Simulation summary

With DFT (PBEsol), we obtain for LiCaCO3F (space group P-6m2) a calculated band gap of 3.90 eV.
Calculations on AgTlGeF$_6$ (space group P312) with hybrid DFT (HSE06) yield a calculated band gap of 5.17 eV.